Calculated properties

Ti8CN3 (P2/m, #10), +4.5% strain along [010], no Poisson relaxation; PBEsol; average DOS within approximately ±0.4 eV of the Fermi level: 0.592 states/eV per atom; total energy per atom referenced to zero strain: 30.40 meV per atom; uniaxial stress (tension positive): 16.95 GPa
Ni10Zn3Si3 (Amm2, #38), biaxially strained by -0.75% in the (010) plane; PBEsol; average DOS within approximately ±0.4 eV of the Fermi level: 0.496 states/eV per atom; total energy per atom referenced to zero strain: 0.560 meV per atom; mean in-plane stress σ∥ (positive = tensile): -1.054 GPa
RuRh2Ni3Al6 (Pmm2, #25); PBEsol; average DOS within approximately ±0.4 eV of the Fermi level: 0.417 states/eV per atom
VSnSe4 (P-3m1); r2SCAN; average DOS within approximately ±0.4 eV of the Fermi level: 0.440 states/eV per atom; DOS spin polarization near EF: 73.65 %; highest spin magnetic moment among all atomic sites: 1.535 Bohr magnetons